DFT results

mTASK run on tetragonal Ba2 O1 Sb2 Sr2 in No. 139, Bi(Sb) center, 1 of 10 replaced finished: calculated widest gap in the density of states around EF = 1.875 eV, calculated energy gap between occupied and unoccupied states = 1.875 eV
HSE06+D3(BJ) run on monoclinic Mo2 Nb2 S10 W1 in No. 8, free-standing 2D crystal, layer count 2 finished: electron work function = 6.16 eV
r2SCAN meta-GGA run on CuAg3Al3 in R3 finished: C33 = 184.8 GPa, C44 = 29.75 GPa, alloy formation enthalpy from the R3 parent compounds Ag₄Al₃ and Cu₄Al₃ = 21.38 meV atom⁻¹, ν (Hill average) = 0.360, polycrystalline longitudinal sound velocity = 4.621 km/s, speed of sound (shear waves, polycrystal) = 2.161 km/s
WC run on Ni2AgSn, (100) film, about 9 Å thick ({0001} on the underlying hexagonal axes) finished: density of states within about 0.2 eV of the Fermi energy = 0.726 states/eV per atom
r2SCAN meta-GGA run on Pd7Au2 in C2/m finished: B0 = 177 GPa
r2SCAN meta-GGA run on hexagonal As1 Pd2 Te1 in No. 187, (112̄0) facet, 7.9 Å thick film finished: electron work function = 4.88 eV
HISS run on Pb3SSeTe in C2/m, (100) surface, 6.5 Å film finished: EA = 4.28 eV
r2SCAN meta-GGA run on tetragonal Au1 Cs2 Cu1 I6 in No. 139, (100) facet, 12.1 Å thick film finished: E_surf = 0.10 J m-2
HSE06 hybrid DFT run on Ti2Pd3 in C2/m, Cd substituting for Ti, 1 in 12 (remark: doubtful: it includes the strain energy of another functional's geometry) finished: substitution energy = 0.32 eV
WC run on cubic Ge1 Pt1 Sn1 in No. 216, (110) facet, 6.6 Å thick film (remark: doubtful) finished: density of states within about 0.2 eV of the Fermi energy = 0.530 states/eV per atom
HSE06 hybrid DFT run on monoclinic Al7 Rh2 Ru5 in No. 10, Fe(Rh) center, 1 of 4 replaced (remark: doubtful: it includes the strain energy of another functional's geometry) finished: substitution energy = 1.37 eV
DFT (PBEsol) run on Sn4GeSe5 in I4 finished: unit cell dimension a = 9.304 Å, c = 5.915 Å, density ρ = 6.112 g/cm^3, mean NN distance = 2.816 Å, minimum nearest-neighbour distance = 2.623 Å
DFT-LDA run on Sc2TaNbO8 in Immm, N substituting for O (next to 2 Sc and 1 Ta), 12.5% N finished: total spin magnetic moment of the cell = 1 μ_B, largest on-site spin moment = 0.571 μ_B
DFT (PBEsol) run on La5Co2Te in Fmmm, Ni substituting for Co, 1 in 8 (remark: doubtful: the cells may differ in a second way, such as a distortion that only some of them made, so their differences needn't come from the stated change) finished: substitution energy = -0.48 eV
HSE06 hybrid DFT run on monoclinic Cd3 S4 Se2 Zn3 in No. 8 finished: calculated E_gap = 2.09 eV
DFT (PBEsol) run on rhombohedral Co3 Ga3 Ge1 in No. 166, Co(Ga)⁰ center, supercell of 28 atoms finished: density of states within about 0.4 eV of the Fermi energy = 0.717 states/eV per atom, spin polarization near EF = -20.63 %, total spin magnetic moment of the cell = 5.573 μ_B, largest on-site spin moment = 1.344 μ_B